First-principles data

r2SCAN run on Sr2Pd3GeSb4 (P-4m2) finished: imaginary part of the interband dielectric function at 3 eV = 12, imaginary part of the interband dielectric function at 5 eV = 7.4
r2SCAN run on AgAuZn5 (P4/mmm) finished: imaginary part of the interband dielectric function at 0.5 eV = 34, imaginary part of the interband dielectric function at 0.75 eV = 45, imaginary part of the interband dielectric function at 1 eV = 49, imaginary part of the interband dielectric function at 1.25 eV = 30, imaginary part of the interband dielectric function at 1.5 eV = 25, imaginary part of the interband dielectric function at 2 eV = 18
r2SCAN run on TiNbSn (P63/mmc) finished: imaginary part of the interband dielectric function at 3 eV = 13, imaginary part of the interband dielectric function at 5 eV = 11
r2SCAN run on Ta2Ni3Pt2 (C2/m) finished: imaginary part of the interband dielectric function at 0.5 eV = 23, imaginary part of the interband dielectric function at 0.75 eV = 17, imaginary part of the interband dielectric function at 1 eV = 27, imaginary part of the interband dielectric function at 1.25 eV = 30, imaginary part of the interband dielectric function at 1.5 eV = 29, imaginary part of the interband dielectric function at 2 eV = 22
r2SCAN run on ZrGe2 (Cmcm) finished: imaginary part of the interband dielectric function at 3 eV = 22, imaginary part of the interband dielectric function at 5 eV = 14
r2SCAN run on MgAgIn (P-62m) finished: imaginary part of the interband dielectric function at 0.5 eV = 109, imaginary part of the interband dielectric function at 0.75 eV = 58, imaginary part of the interband dielectric function at 1 eV = 45, imaginary part of the interband dielectric function at 1.25 eV = 30, imaginary part of the interband dielectric function at 1.5 eV = 29, imaginary part of the interband dielectric function at 2 eV = 27
r2SCAN run on ZrRh2Cu (Fm-3m) finished: imaginary part of the interband dielectric function at 0.5 eV = 36, imaginary part of the interband dielectric function at 0.75 eV = 63, imaginary part of the interband dielectric function at 1 eV = 42, imaginary part of the interband dielectric function at 1.25 eV = 40, imaginary part of the interband dielectric function at 1.5 eV = 36, imaginary part of the interband dielectric function at 2 eV = 17
r2SCAN run on Ti2CrCoRh2Al2 (P-4m2) finished: imaginary part of the interband dielectric function at 0.5 eV = 22, imaginary part of the interband dielectric function at 0.75 eV = 31, imaginary part of the interband dielectric function at 1 eV = 27, imaginary part of the interband dielectric function at 1.25 eV = 25, imaginary part of the interband dielectric function at 1.5 eV = 24, imaginary part of the interband dielectric function at 2 eV = 24
r2SCAN run on Ba3Ta2O7 (I4/mmm) finished: imaginary part of the interband dielectric function at 0.5 eV = 11, imaginary part of the interband dielectric function at 0.75 eV = 5.4, imaginary part of the interband dielectric function at 1 eV = 15, imaginary part of the interband dielectric function at 1.25 eV = 6.9, imaginary part of the interband dielectric function at 1.5 eV = 1.6, imaginary part of the interband dielectric function at 2 eV = 0.20
r2SCAN run on AgAu5Zn3 (P63/mcm) finished: imaginary part of the interband dielectric function at 3 eV = 6.5, imaginary part of the interband dielectric function at 5 eV = 4.0
r2SCAN run on Ti4Nb4Ru (Fmmm) finished: imaginary part of the interband dielectric function at 3 eV = 20, imaginary part of the interband dielectric function at 5 eV = 13
r2SCAN run on ZrGeSb (P4/nmm) finished: imaginary part of the interband dielectric function at 0.5 eV = 15, imaginary part of the interband dielectric function at 0.75 eV = 13, imaginary part of the interband dielectric function at 1 eV = 14, imaginary part of the interband dielectric function at 1.25 eV = 14, imaginary part of the interband dielectric function at 1.5 eV = 15, imaginary part of the interband dielectric function at 2 eV = 21
r2SCAN run on Sr2AgIn4Ga3 (P-4m2) finished: imaginary part of the interband dielectric function at 0.5 eV = 45, imaginary part of the interband dielectric function at 0.75 eV = 29, imaginary part of the interband dielectric function at 1 eV = 28, imaginary part of the interband dielectric function at 1.25 eV = 24, imaginary part of the interband dielectric function at 1.5 eV = 23, imaginary part of the interband dielectric function at 2 eV = 28
r2SCAN run on PrPt4B (P6/mmm) finished: imaginary part of the interband dielectric function at 3 eV = 14, imaginary part of the interband dielectric function at 5 eV = 6.8
r2SCAN run on BaPd3Sn2 (P6mm) finished: imaginary part of the interband dielectric function at 0.5 eV = 39, imaginary part of the interband dielectric function at 0.75 eV = 56, imaginary part of the interband dielectric function at 1 eV = 28, imaginary part of the interband dielectric function at 1.25 eV = 21, imaginary part of the interband dielectric function at 1.5 eV = 14, imaginary part of the interband dielectric function at 2 eV = 13
r2SCAN run on Sr2Pd3Sn2 (C2/m) finished: imaginary part of the interband dielectric function at 3 eV = 10, imaginary part of the interband dielectric function at 5 eV = 4.2
r2SCAN run on CaAg8Ga4 (I4/mmm) finished: imaginary part of the interband dielectric function at 0.5 eV = 108, imaginary part of the interband dielectric function at 0.75 eV = 54, imaginary part of the interband dielectric function at 1 eV = 41, imaginary part of the interband dielectric function at 1.25 eV = 37, imaginary part of the interband dielectric function at 1.5 eV = 29, imaginary part of the interband dielectric function at 2 eV = 21
r2SCAN run on ScSi2 (Cmcm) finished: imaginary part of the interband dielectric function at 0.5 eV = 51, imaginary part of the interband dielectric function at 0.75 eV = 34, imaginary part of the interband dielectric function at 1 eV = 29, imaginary part of the interband dielectric function at 1.25 eV = 18, imaginary part of the interband dielectric function at 1.5 eV = 18, imaginary part of the interband dielectric function at 2 eV = 20
r2SCAN run on Zr2FeIr (Fm-3m) finished: imaginary part of the interband dielectric function at 0.5 eV = 52, imaginary part of the interband dielectric function at 0.75 eV = 53, imaginary part of the interband dielectric function at 1 eV = 32, imaginary part of the interband dielectric function at 1.25 eV = 31, imaginary part of the interband dielectric function at 1.5 eV = 28, imaginary part of the interband dielectric function at 2 eV = 18
r2SCAN run on BaTaS3 (Pnma) finished: imaginary part of the interband dielectric function at 0.5 eV = 2.0, imaginary part of the interband dielectric function at 0.75 eV = 0.67, imaginary part of the interband dielectric function at 1 eV = 0.43, imaginary part of the interband dielectric function at 1.25 eV = 0.69, imaginary part of the interband dielectric function at 1.5 eV = 0.72, imaginary part of the interband dielectric function at 2 eV = 1.0
r2SCAN run on Hf6MoZn5 (Cmmm) finished: imaginary part of the interband dielectric function at 3 eV = 19, imaginary part of the interband dielectric function at 5 eV = 7.7
r2SCAN run on Hf3Ti4As4 (Immm) finished: imaginary part of the interband dielectric function at 0.5 eV = 40, imaginary part of the interband dielectric function at 0.75 eV = 36, imaginary part of the interband dielectric function at 1 eV = 30, imaginary part of the interband dielectric function at 1.25 eV = 27, imaginary part of the interband dielectric function at 1.5 eV = 26, imaginary part of the interband dielectric function at 2 eV = 20
r2SCAN run on Zr3Ni2Zn9 (Immm) finished: imaginary part of the interband dielectric function at 0.5 eV = 85, imaginary part of the interband dielectric function at 0.75 eV = 50, imaginary part of the interband dielectric function at 1 eV = 45, imaginary part of the interband dielectric function at 1.25 eV = 30, imaginary part of the interband dielectric function at 1.5 eV = 24, imaginary part of the interband dielectric function at 2 eV = 16
r2SCAN run on KRuRhAs2 (I-4m2) finished: imaginary part of the interband dielectric function at 0.5 eV = 5.4, imaginary part of the interband dielectric function at 0.75 eV = 1.6, imaginary part of the interband dielectric function at 1 eV = 3.7, imaginary part of the interband dielectric function at 1.25 eV = 7.2, imaginary part of the interband dielectric function at 1.5 eV = 12, imaginary part of the interband dielectric function at 2 eV = 13